Task: estimate the PBE+U result for LiCo₂F₇ (space group C2/c).
Answer: a 17.03 angstrom, lattice parameter b 4.870 angstrom, unit-cell edge length c 5.490 angstrom and β angle of the conventional unit cell 91.30 deg